Computed values

W (wolfram) in Im3̄m, pure shear stress on the (110) plane in the [001] direction by DFT (r2SCAN) → W–W distance for the most elongated W–W neighbor pair under 17.5% shear strain 3.040 Å, W–W distance for the most elongated W–W neighbor pair under 21% shear strain 3.108 Å, W–W distance for the most elongated W–W neighbor pair under 24.5% shear strain 3.176 Å, W–W distance for the most elongated W–W neighbor pair under 28% shear strain 3.245 Å, W–W distance for the most elongated W–W neighbor pair under 31.5% shear strain 3.313 Å, W–W distance for the most elongated W–W neighbor pair under 35% shear strain 3.382 Å